Computed values

compound  symmetry  method  remark  energy of mixing from TaAg2Cu and TaPd2Cu in the P4/mmm structure [meV/atom]
tetragonal Ta4Ag7PdCu4  I4mm, #107  GGA-PBEsol  doubtful  -0.938